Calculated properties

With GGA-PBEsol, we obtain for carbon interstitial at the 40.5° asymmetric Σ23 grain boundary (5 -14 3)/(-5 -13 6) in body-centered cubic molybdenum (number 17 of 82 candidate sites, most stable first, ranked by a machine-learned force field, solute areal density 0.66 nm⁻²) (remark: not checked against measurements) an energy change on moving the solute from its most stable site in bulk Mo to this site (negative if bound) of -1.41 eV.